[r2SCAN+rVV10] Ge:HfO₂ in the non-polar Pbcn phase, 18.8% Ge on cation sites, cell and ions relaxed to zero stress, single Hf₂₆Ge₆O₆₄ SQS cell: effective coordination number of Ge = 5.8, mean bond length of Ge = 1.921 Å, effective coordination number of Hf = 5.8, mean bond length of Hf = 2.074 Å, effective coordination number of O = 2.8, mean bond length of O = 2.035 Å
[hybrid DFT (HSE06)] bixbyite In₂O₃ (space group Ia3̄, cubic), defect pair of Ga replacing In and an In-site vacancy, charge 0, spin 1/2, on the In site with 6 O at a mean 2.19 Å and the In site with 6 O at a mean 2.19 Å, about C1 symmetry, nucleus: In with 6 O at 2.10 to 2.47 Å, 3.33 Å from the atom with the most spin (remark: the isotropic part lacks core polarization): isotropic ¹¹⁵In hyperfine coupling a = -30.5 MHz, axial ¹¹⁵In hyperfine coupling b (A∥ = a + 2b) = 0.69 MHz
[RPBE//r2SCAN+rVV10] bare Al(111) following hydrogen adsorption, 29.0 × 10¹⁴ cm⁻² H added, reaction H(g) → H(surface), 0.83 nm² supercell (remark: r2SCAN+rVV10 missed its lab check; a rebuilt layer, which a real surface needn't reach): mean reaction energy (from zero up to this coverage) = -2.09 eV
[rev-vdW-DF2//r2SCAN+rVV10] Si₀.₅Ge₀.₅(100)(2×1) with one H per dimer atom, etch step H(g) → H (on its neighbour Ge), with the surface's Ge-Ge parted (the first reaction of H• near the Si-Ge back bond of (*Ge)(*Si)SiH2; once the site has reacted with 1 H2), at a site where one Ge atom starts bonded to Si at 2.39, Ge at 2.43, Ge at 2.44, Ge at 2.45 Å, 1.22 nm² cell (remark: not checked against measurements; one random arrangement of the alloy): reaction energy (from the separated reactants to the product) = -1.04 eV